Computed values

[r²SCAN+rVV10] α-cristobalite SiO2(101) with 4.9 single silanols per nm², etch step (*NH)SiF2(CH3) + HF(g) + H2O(g) → *NH2 + H2O(g) + SiF3(CH3)(g) (HF breaking the last Si-N back bond, with H2O as the proton's relay), 1.63 nm² cell: length of the newly formed N–H bond in the product = 1.01 angstrom